Fm-3m Co2MnAl(110) on Fm-3m Pd(110) / r2SCAN+rVV10 / work per unit area to separate the interface into two free surfaces: 4.54 J/m² / d_min (film–substrate): 2.48 angstrom / contact potential difference Φ(Co2MnAl) − Φ(Pd): 0.0882 eV
Pn-3m Cu2O(110) on Fd-3m Si(110), fit 2 / r2SCAN+rVV10 / work per unit area to separate the interface into two free surfaces: 2.11 J/m² / d_min (film–substrate): 1.73 angstrom / interface dipole: -0.815 eV
YGa2 (11-20) deposited on cubic C (110) / r2SCAN+rVV10 / d_min (film–substrate): 2.04 angstrom
Ca3SnO (100) deposited on ZnWO4 (010) / r2SCAN+rVV10 / work per unit area to separate the interface into two free surfaces: 1.25 J/m² / d_min (film–substrate): 1.95 angstrom / interface dipole: -2.04 eV